Aluminum incorporated on the tin sublattice (Al_Sn) (site 2 of 3) in ordered Sn₀.₅Ge₀.₅ (P1̄) (1/12 substitution) was studied in r2SCAN, where its density of states within about 0.4 eV of the Fermi level equals 0.177 states/eV per atom.